Simulation summary

Task: estimate the GAM result for BaPbTiSnO6 (No. 47) (remark: doubtful: the cell and its end members may not have kept one structure).
Answer: enthalpy of mixing ΔH_mix from the P4/mmm end members Ba2TiSnO6 and Pb2TiSnO6 0.415 meV/atom